Calculated properties

IrNbS [Pmn2₁] by LDA (remark: doubtful) → calculated minimum direct band gap 0.736 eV
LiGaTe2 [R-3m] by PBE (remark: doubtful) → cell length c 21.25 angstrom
Mg₃Zn₅SSe₇ [Pm], +3% equibiaxial strain in (010) by PBE → first-shell Se bond distance (max.) 2.673 angstrom, out-of-plane strain normal to (010) -2.031 %
ScBa2TaO6 [P4/mmm], P4/mmm order with 67% unlike pairs by LDA (remark: doubtful: it includes the strain energy of another functional's geometry) → formation enthalpy -3.55 eV per atom
Li₄SnO₄ [I4/m] by PBEsol → D_calc 3.503 g/cm³, mean NN distance 1.952 angstrom, unit-cell parameter a 7.648 angstrom, cell length c 3.411 angstrom, mean Sn-site bond distance (CN = 4) 1.998 angstrom
Cu₂MgMn₃O₈ [R3̄m] by PBE → formation enthalpy -1.60 eV per atom
Ge₃Si₃N₈ [R3̄m] by PET-OMAD-S (machine-learned potential) → formation enthalpy -0.69 eV per atom
platinum disulfide [P3̄m1] by rev-vdW-DF2 → softest optical mode frequency at q = 0 (negative if unstable) 292.6 cm-1
PtSe2 [P-3m1], on the lattice of PtS2 by PBE+D3(BJ) (remark: without LO-TO splitting) → highest Γ-point phonon frequency 243 cm-1
Mg₃SeTe₂ [P3m1] by PET-OMAD-S+D3(BJ) (machine-learned potential) → bulk modulus B 40 GPa
TaNb₄C₅ [C2/m], -3% uniaxial deformation along [010] by PET-OMAD-S (machine-learned potential) → mean atomic volume 10.9 Å³ per atom
Ba₂SnZrO₆ [P4/mmm] by SevenNet-0 (machine-learned potential) → G_Hill 85.18 GPa, E_VRH 213.7 GPa, stiffness matrix element C11 265.1 GPa, stiffness matrix element C12 80.23 GPa, stiffness matrix element C13 85.77 GPa, stiffness matrix element C33 273.1 GPa